Computed values

Within r²SCAN, WVTa2N6 [Pmm2] is found to have a total magnetic moment per atom of 0.1 μB/atom.

Within r²SCAN+U, VAgF7 [Imma] is found to have a maximum local magnetic moment of 0.46 μ_B, a magnetic polarization J of 0.00 T and an energy gain of the FM state over the most stable alternative spin configuration of -73 meV per magnetic atom.

Within r²SCAN+U, RuCoLi4O6 [C2] is found to have a magnetic polarization J of 0.00 T and an energy gain of the FM state over the most stable alternative spin configuration of -7 meV per magnetic atom.

Within HSE06, BeHF [Cmc21] is found to have a calculated band gap E_g of 6.8 eV.

Within r²SCAN, ZnCu3AsO8 [R-3m] is found to have a maximum local magnetic moment of 0.97 μ_B, a magnetic polarization J of 0.00 T, a magnitude of the spin polarisation of the Fermi-level density of states of 0.0 % and an energy gain of the FM state over the most stable alternative spin configuration of -18.6 meV per magnetic atom.

Within r²SCAN, Nb2Ba3O8 [C2/m] is found to have a total magnetic moment per atom of 0.0 μB/atom.

Li2Ni2F9 [P1] was studied in r²SCAN+U, where its V/N equals 10 Å³/atom.

Within r²SCAN, FeMg5Ge3 [C2/m] is found to have a total magnetic moment per atom of 0.0 μB/atom.

Within r²SCAN, CoB2O4 [C2/c] is found to have a calculated density of 4.38 g/cc, a decomposition energy ΔE_d (compound minus competing phases) of 49 meV per atom and an energy of cohesion of 6.21 eV/atom.

Within r²SCAN, NbCrGdN4 [Amm2] is found to have a maximum local magnetic moment of 6.87 μ_B, a magnetic polarization J of 0.76 T, a magnitude of the spin polarisation of the Fermi-level density of states of 59 % and an energy gain of the FM state over the most stable alternative spin configuration of -18 meV per magnetic atom.

Within r²SCAN, U5ON3 [P21/m] is found to have a V/N of 15 Å³/atom.

Within r²SCAN+U, NaBiMnO4 [P4/nmm] (remark: the magnetic order is undecided) is found to have a maximum local magnetic moment of 2.37 μ_B, a magnetic polarization J of 0.41 T and an energy gain of the FM state over the most stable alternative spin configuration of 0.0 meV per magnetic atom.

Within PBE, TaTlCl6 [P312] is found to have a ΔH_f of -1.4 eV/atom.

SnTl2Te2 [R-3m] was studied in r²SCAN+rVV10, where its ΔH_f equals -0.3 eV/atom.

Th2Ce3O10 [R-3m] was studied in r²SCAN, where its ΔH_f equals -3.9 eV/atom.

Within HSE06, IrTeI [P21/m] is found to have a calculated lowest direct bandgap of 1.57 eV and a calculated band gap including spin-orbit coupling of 1.29 eV.